Calculated properties

single Ag atom on freestanding 1T-ZrS₂ monolayer with two S vacancies at nearest sites on opposite faces was studied in rev-vdW-DF2 on r2SCAN+rVV10 geometries (remark: not checked against measurements; the empty opening is metastable), where its permeation barrier across the sheet, referenced to the landing site equals 1.30 eV.